1. Sn4Zn2S3Se3 in P3m1: AM05+U harmonic mean of the directional hole effective masses 0.396 m₀
2. Ca2LiPSe in P4/mmm, tetragonal: TASK harmonic mean of the directional hole effective masses 0.470 m₀
3. GaInLi2Mg2O6 in C2, monoclinic: DFT (r2SCAN) harmonic mean of the directional hole effective masses 1.211 m₀, maximum zone-centre vibrational frequency of the computational cell 617.6 cm⁻¹, ΔH_mix relative to LiMgInO3 (Imm2) and LiMgGaO3 (Imm2) 10.07 meV atom⁻¹
4. AgAsSr2 in R-3m, rhombohedral: LAK harmonic mean of the directional hole effective masses 1.738 m₀
5. Al6AsP5 in C222, orthorhombic: DFT (r2SCAN) harmonic mean of the directional hole effective masses 0.347 m₀
6. Br4CaCl2Mn in C2, monoclinic: rVV10 (remark: doubtful) harmonic mean of the directional hole effective masses 0.943 m₀
7. AlLuO6Sc2 in R3, rhombohedral: mBEEF (remark: doubtful: the cell isn't fully relaxed) harmonic mean of the directional hole effective masses 2.018 m₀, ΔH_mix relative to LuSc3O6 (R3) and LuAl3O6 (R3) 41.59 meV atom⁻¹
8. Ba3OS2Se2Si in Cm, monoclinic: DFT (LDA) (remark: doubtful) harmonic mean of the directional hole effective masses 0.627 m₀
9. NaCd2InSe4 in I-42m: DFT (r2SCAN) harmonic mean of the directional hole effective masses 0.388 m₀, maximum zone-centre vibrational frequency of the computational cell 209.7 cm⁻¹
10. BrCl5InLiNa2 in P1, triclinic: TASK (remark: doubtful) harmonic mean of the directional hole effective masses 5.259 m₀
11. ordered AlAs0.8Sb0.2 in I-4m2, tetragonal: AM05 (remark: doubtful) harmonic mean of the directional hole effective masses 0.239 m₀
12. AlGaInSb3 in Cm, monoclinic: mBEEF harmonic mean of the directional hole effective masses 0.090 m₀